Calculated properties

rev-vdW-DF2//r²SCAN+rVV10 gives HCOOH at the CH3-terminated Si(111) surface, one CH3 per topmost Si (intact molecule, surface coverage 0.87 nm^-2) (remark: not checked against measurements) an adsorption energy (negative if bound) of -0.19 eV.
RPBE-D3//r²SCAN+rVV10 predicts that SiMe3(OH) adsorbed on amorphous SiO2 with 4.1 OH per nm² (intact molecule, surface coverage 0.69 nm^-2) (remark: the same calculation in r2SCAN+rVV10 missed its lab check; one small patch, and a learned potential made the glass; the surface is metastable, as it has a lower form) has an adsorption energy (negative if bound) of -1.07 eV.
r²SCAN+rVV10 predicts that SiH2(NEt2)2 adsorbed on chlorinated monoclinic HfO2(-111), with 2.3 terminal Cl and 6.9 bridging Cl per nm² (intact molecule, surface coverage 0.57 nm^-2) (remark: not checked against measurements) has an adsorption energy (negative if bound) of -0.68 eV.
rev-vdW-DF2 predicts that O3 adsorbed on a (0001) ruthenium surface already carrying 1.9 ethylcyclopentadienyl ligands per square nanometer (slab area 1.59 × 10⁻¹⁴ cm² per cell) (remark: this method missed its lab check on clean surfaces; includes a transfer of charge that depends on the cell, and is probably overstated; an adsorbed state may be short-lived; only a state on top of the layer, and a chemisorbed one may have been missed; it may split as it lands) has an adsorption energy (negative if bound) of -1.10 eV.
rev-vdW-DF2//r²SCAN+rVV10 gives P(NMe2)3 adsorbed on hydroxylated α-Al2O3(0001), with 15.3 bridging OH per nm² (intact molecule, surface coverage 0.73 nm^-2) (remark: not checked against measurements) an adsorption energy (negative if bound) of -0.77 eV.